Crystal	Case	Functional	Remark	Segregation energy from an interstitial site in bulk Mo (negative if bound) [eV]
C solute atom in the [001]-tilt Σ5 (210) symmetric grain boundary of bcc Mo	on a Mo site at a distance of 1.0 Å from the grain boundary plane, 1 solute atom per 0.89 nm² of boundary	r2SCAN	this method missed its lab check; the solute relaxes over 1 Å off that site	-1.94